{"formula": "Rb6OCl4", "sg": "R-3c", "xc": "r2SCAN+rVV10", "mean Bader charge on rubidium atoms [e]": 0.82, "mean Bader charge on oxygen atoms [e]": -1.49, "mean Bader charge on chlorine atoms [e]": -0.86}
{"formula": "C17H18O5", "sg": "C2, #5", "xc": "r2SCAN+rVV10", "mean Bader charge on carbon atoms [e]": 0.29, "mean Bader charge on hydrogen atoms [e]": 0.05, "mean Bader charge on oxygen atoms [e]": -1.14}
{"formula": "Ti2RhGa", "sg": "Cmmm, #65", "xc": "r2SCAN", "mean Bader charge on titanium atoms [e]": 1.20, "mean Bader charge on rhodium atoms [e]": -1.54, "mean Bader charge on gallium atoms [e]": -0.86}
{"formula": "CaMgGa3", "sg": "I-4m2", "xc": "r2SCAN", "mean Bader charge on calcium atoms [e]": 1.39, "mean Bader charge on magnesium atoms [e]": 1.50, "mean Bader charge on gallium atoms [e]": -0.96}
{"formula": "LaIrPtAl2", "sg": "P4/nmm, #129", "xc": "r2SCAN", "mean Bader charge on lanthanum atoms [e]": 1.63, "mean Bader charge on iridium atoms [e]": -2.18, "mean Bader charge on platinum atoms [e]": -3.17, "mean Bader charge on aluminum atoms [e]": 1.86}
{"formula": "Ca2Pd3Al9", "sg": "Cmcm", "xc": "r2SCAN", "mean Bader charge on calcium atoms [e]": 1.27, "mean Bader charge on palladium atoms [e]": -3.51, "mean Bader charge on aluminum atoms [e]": 0.89}
{"formula": "ScMg16Al12", "sg": "I-43m", "xc": "r2SCAN", "mean Bader charge on scandium atoms [e]": 1.34, "mean Bader charge on magnesium atoms [e]": 1.37, "mean Bader charge on aluminum atoms [e]": -1.94}
{"formula": "Ca2CuAs2", "sg": "C2/m, #12", "xc": "r2SCAN", "mean Bader charge on calcium atoms [e]": 1.42, "mean Bader charge on copper atoms [e]": -0.17, "mean Bader charge on arsenic atoms [e]": -1.34}
{"formula": "Sr3MgAl", "sg": "Cmcm", "xc": "r2SCAN", "mean Bader charge on strontium atoms [e]": 1.08, "mean Bader charge on magnesium atoms [e]": -1.11, "mean Bader charge on aluminum atoms [e]": -2.13}
{"formula": "Sc3Zr2In4", "sg": "C2/m, #12", "xc": "r2SCAN", "mean Bader charge on scandium atoms [e]": 1.27, "mean Bader charge on zirconium atoms [e]": 0.60, "mean Bader charge on indium atoms [e]": -1.25}
{"formula": "Ca2MgMoO6", "sg": "C2/m", "xc": "r2SCAN", "mean Bader charge on calcium atoms [e]": 1.62, "mean Bader charge on magnesium atoms [e]": 1.76, "mean Bader charge on molybdenum atoms [e]": 2.88, "mean Bader charge on oxygen atoms [e]": -1.31}
{"formula": "BaYAuS3", "sg": "Cmcm, #63", "xc": "r2SCAN", "mean Bader charge on barium atoms [e]": 1.50, "mean Bader charge on yttrium atoms [e]": 2.03, "mean Bader charge on gold atoms [e]": -0.09, "mean Bader charge on sulfur atoms [e]": -1.15}
{"formula": "Sc6CuZn3", "sg": "P21/m, #11", "xc": "r2SCAN", "mean Bader charge on scandium atoms [e]": 1.31, "mean Bader charge on copper atoms [e]": -2.46, "mean Bader charge on zinc atoms [e]": -1.81}
{"formula": "TiMoZn6", "sg": "P4/mmm, #123", "xc": "r2SCAN", "mean Bader charge on titanium atoms [e]": 1.25, "mean Bader charge on molybdenum atoms [e]": 0.24, "mean Bader charge on zinc atoms [e]": -0.25}
{"formula": "Hf3Ti2Al", "sg": "Cmmm, #65", "xc": "r2SCAN", "mean Bader charge on hafnium atoms [e]": 0.12, "mean Bader charge on titanium atoms [e]": 0.41, "mean Bader charge on aluminum atoms [e]": -1.18}
{"formula": "CaLaFeVO6", "sg": "Pc, #7", "xc": "r2SCAN+U", "mean Bader charge on calcium atoms [e]": 1.61, "mean Bader charge on lanthanum atoms [e]": 2.16, "mean Bader charge on iron atoms [e]": 1.91, "mean Bader charge on vanadium atoms [e]": 2.21, "mean Bader charge on oxygen atoms [e]": -1.31}